Computed values

- (C16H17ONSe)(C16H17O2N) (P1), (001) surface: r2SCAN+D4 γ_surf 0.15 J m-2
- trigonal Hf12N18Ti5(0001) (P-3m1, No. 164): DFT (r2SCAN) γ_surf 0.29 J m-2
- triclinic N24Si7Sn5Zn12(101) (P1, No. 1): r2SCAN+rVV10 γ_surf 2.14 J m-2
- tetragonal GaKO4Ti(123) (I-4, No. 82): DFT (r2SCAN) γ_surf 0.88 J m-2